With r²SCAN shifted to the HSE06 gap+SOC, we obtain for Ba2PoF2 [I4/mmm, tetragonal] an ordinary index no at 589 nm (E ⊥ c) of 2.42 and an index of refraction for c-polarized light (589 nm) of 2.19.
Calculations on Ca(HF)(AsF6)2 [P21/c] with r²SCAN shifted to the HSE06 gap yield a RI at 589 nm (41° from the c axis) of 1.39, a RI at 589 nm (along b) of 1.39 and a refractive index at 589 nm for light polarized at 28° to a of 1.40.
With r²SCAN+rVV10 shifted to the HSE06 gap, we obtain for C14H17NO3S [P21, monoclinic] a RI at 589 nm (along b) of 1.75, a RI at 589 nm (43° from the c axis) of 1.77 and a refractive index at 589 nm for light polarized at 36° to a of 1.81.
Calculations on MgMnP2O7 [P-1, triclinic] with r²SCAN+U shifted to the HSE06 gap yield a RI at 589 nm (36° from the c axis) of 1.66, a refractive index at 589 nm in a direction 38° from the b axis of 1.67 and a refractive index at 589 nm for light polarized at 32° to a of 1.68.